Calculated properties

4H-carborundum, paired C-on-Si and Si-on-C antisites, charge: 0 by r²SCAN → energy to exchange two nearby atoms 5.93 eV
lanthanum disulphide [#62], (100) surface plane, S termination above LaS by r²SCAN → tensile surface stress averaged over directions -0.2 N/m